DFT results

HSE06 run on L12 Pd3Sn, substitutional Mo impurity at the Pd site (MoPd), 1 in 24 (remark: doubtful) finished: total magnetization of the cell = 0.250 μ_B, maximum site-projected spin moment = 0.285 μ_B
r2SCAN run on La4N2Se3 (space group C2/c), Sb substituting for Se (14-fold site), 1 in 12 finished: total magnetization of the cell = 1 μ_B, maximum site-projected spin moment = 0.456 μ_B
r2SCAN run on defect chalcopyrite HgAl2S4, neutral antisite Hg on the S sublattice (HgS), 35-atom cell finished: total magnetization of the cell = 2 μ_B, maximum site-projected spin moment = 0.189 μ_B
PBEsol run on rhombohedral MgIn2GeO6 (space group R3), neutral missing Mg atom (VMg), 40-atom cell finished: total magnetization of the cell = 2 μ_B, maximum site-projected spin moment = 0.267 μ_B
r2SCAN run on ordered HfS0.5Se1.5, neutral missing Hf atom (VHf) (site 3 of 3) in a sheet, 36-atom cell (remark: doubtful: the moment doesn't fit the electron count, so bands are partly filled on this k-mesh) finished: total magnetization of the cell = 3.052 μ_B, maximum site-projected spin moment = 0.402 μ_B
PBEsol run on spinel Ni2GeO4, substitutional Rh impurity at the Ge site (RhGe), 1 in 4 (remark: doubtful) finished: total magnetization of the cell = 11 μ_B, maximum site-projected spin moment = 1.440 μ_B
r²SCAN+rVV10 run on tetragonal PtAuCu6 (space group P4/mmm), substitutional Fe impurity at the Pt site (FePt), 1 in 4 finished: total magnetization of the cell = 2.822 μ_B, maximum site-projected spin moment = 3.034 μ_B
OFR2 run on monoclinic Cu2ZnSnO4 (space group C2/m), neutral antisite Zn on the Sn sublattice (ZnSn), 32-atom cell (remark: doubtful: a missing or small moment may come from starting with too little spin, or none) finished: total magnetization of the cell = 0.001 μ_B, maximum site-projected spin moment = 0.000 μ_B
Hartree-Fock run on monoclinic CaTiP2O8 (space group C2/m), substitutional Ge impurity at the P site (GeP), 1 in 6 finished: total magnetization of the cell = 1 μ_B, maximum site-projected spin moment = 0.866 μ_B
HLE16 run on monoclinic BaCoTaO5 (space group C2/c), neutral interstitial H (H_i), 32-atom cell finished: total magnetization of the cell = 14.99 μ_B, maximum site-projected spin moment = 2.745 μ_B
r²SCAN-L run on orthorhombic NiGaAlO4 (space group Imma), neutral antisite Ga on the Ni sublattice (GaNi), 28-atom cell (remark: not the ground state; doubtful: the moment doesn't fit the electron count, so bands are partly filled on this k-mesh) finished: total magnetization of the cell = 5.292 μ_B, maximum site-projected spin moment = 1.493 μ_B
AM05 run on tetragonal CaAg2O4 (space group I41/a), substitutional Pd impurity at the Ag site (PdAg), 1 in 8 finished: total magnetization of the cell = 1 μ_B, maximum site-projected spin moment = 0.408 μ_B
BEEF-vdW run on hexagonal MnAl5 (space group P-62m), neutral missing Mn atom (VMn), 36-atom cell (remark: doubtful: the moment doesn't fit the electron count, so bands are partly filled on this k-mesh) finished: total magnetization of the cell = 1.266 μ_B, maximum site-projected spin moment = 1.214 μ_B
optB88-vdW run on trigonal MgCdSSe (space group P3m1), substitutional As impurity at the S site (AsS) (site 3 of 3), 1 in 9 finished: total magnetization of the cell = 1 μ_B, maximum site-projected spin moment = 0.537 μ_B
PBEsol run on monoclinic Fe2P2O7 (space group P21/c), neutral O interstitial (O_i), 44-atom cell finished: total magnetization of the cell = 34 μ_B, maximum site-projected spin moment = 3.674 μ_B
PBEsol run on orthorhombic Cd2HgZnTe4 (space group Amm2), substitutional vanadium impurity at the Zn site, 1 in 4 (remark: doubtful: the moment doesn't fit the electron count, so bands are partly filled on this k-mesh) finished: total magnetization of the cell = 2.75 μ_B, maximum site-projected spin moment = 2.392 μ_B